Calculated properties

According to r2SCAN meta-GGA, interfacial C in the Ir(111)/bcc-Ta(110) coincidence-lattice supercell (energetically preferred interstitial position, 0.77 nm² per solute atom, surface-cell ratio 6:5, rotation angle 19.5°, 0.8% and -1.3% strain applied to Ta) (remark: not checked against measurements; an idealized interface, with no sites tried inside the Ta) has a segregation energy from interstitial solution in bulk iridium (negative when the solute is bound) of -2.68 eV.

According to rev-vdW-DF2, Ti in place of one Si atom 2.5 Å below the Ni/Si-terminated NiSi(111) surface (axes b < a < c) (remark: this method missed its lab check on pure metals) has a Ti_Si defect formation energy with chemical potentials from solid Ti and solid Si of 0.34 eV and a ΔE_seg (this site minus the equivalent site at 4.9 Å depth) of -0.20 eV.

At the r²SCAN-D4//ωB97X-D3(BJ) level, the gas-phase dissociative ionization e⁻ + BCl3(py) → BCl2(py)⁺ + Cl + 2 e⁻ (py: pyridine) (remark: not checked against measurements) shows a thermochemical threshold Eth(0 K) of 9.73 eV.

At the PBEsol ΔSCF on r²SCAN+rVV10 geometries level, an F atom (in F3Mo; bonded to Mo; accepting an H bond from O; one of 3 alike) of the adsorbed product of the step O-H* + (O)2MoF4* → (O)3MoF3* + HF (earlier: MoF6 binds at O-H and loses F as HF, then the grafted group loses F as HF to another O-H) on hydroxylated α-Al2O3(0001) termination with 15.3 μ-OH/nm² (adsorbate coverage of 0.73 per nm²) (remark: its lab check passed, but had no case like this; the product may have lower forms) shows a F 1s core-electron binding energy (CEBE) from the adsorbate-free substrate's vacuum level on a scale anchored to one measured line of 688.21 eV.

According to r²SCAN+rVV10, one Ta atom on free-standing monolayer 1H-MoSe2 with O in place of one Se of the upper face (at the transition state for passing through) has an energy cost of deforming the sheet of 8.11 eV.

At the B2GP-PLYP-D3(BJ)//ωB97X-D3(BJ) level, ion-pair production in the gas phase (e + LaCl2(SH) → LaCl2⁺ + SH⁻ + e) (remark: not checked against measurements) shows a thermochemical threshold Eth(0 K) of 7.72 eV.

According to ωB97M-V//ωB97X-D3(BJ), gaseous GeCl4(NHMe2) (name: tetrachloro(dimethylamine)germanium) has an energy change of the cation on relaxation from the neutral geometry (cation consists of weakly bound fragments) of -2.23 eV and a ΔE for anion relaxation from the neutral equilibrium structure of -1.26 eV.

According to CCSD(T)//ωB97X-D3(BJ), the gas-phase dissociative electron attachment e⁻ + SeH(OiPr) → Se(OiPr)⁻ + H (remark: not checked against measurements) has a thermochemical threshold Eth(0 K) of 1.09 eV.

According to LAK on r²SCAN geometries, a Ga atom (bonded to 4 O; 2.93 Å from the defect) at an O vacancy (charge +2; the missing O was bonded to 2 Ga and 1 Zn; nearest metals Ga at 2.5 Å, Ga at 2.9 Å, Zn at 3.0 Å, Ga at 3.6 Å and In at 3.8 Å) in low-density a-InGaZnO4 model with ρ = 4.75 g·cm⁻³ (remark: such values missed their lab check; a learned potential made the glass) has a ⁷¹Ga quadrupole coupling constant (C_Q) of 20.4 MHz.

According to scalar-relativistic LDA, a free pair of neutral palladium and hafnium atoms (head-on impact, CM-frame energies, lowest electronic state obtained) (remark: not checked against measurements) has a distance of closest approach r0 at E = 300 eV of 0.940 angstrom, a distance of closest approach r0 at E = 1000 eV of 0.716 angstrom and a distance of closest approach r0 at E = 3000 eV of 0.529 angstrom.

At the r2SCAN meta-GGA level, an In atom (bonded to 6 O; to 5 O without the defect; 3.94 Å from the defect) at an O vacancy (charge +2; the missing O was bonded to 1 In, 1 Ga and 2 Zn; nearest metals Zn at 1.9 Å, In at 2.4 Å, Zn at 2.8 Å, Ga at 2.8 Å and Ga at 3.6 Å) in amorphous phase of In-Ga-Zn-O with 2:1:1 cation stoichiometry (remark: such values missed their lab check, which had only other elements; a learned potential made the glass; includes a lasting rearrangement of the glass; the sign means little, as η is near 1) shows a QCC C_Q for In-115 of 225 MHz and a η (EFG) of 0.97.

At the r²SCAN+rVV10//rev-vdW-DF2 level, Si2H6/Mo(111) (remark: the same calculation in rev-vdW-DF2 missed its lab check; some starts fell apart, so it may be short-lived) shows a chemisorption or physisorption energy (negative if bound) of -2.30 eV and a ΔEf [SiH4(g)/H2(g) reference] of -2.18 eV.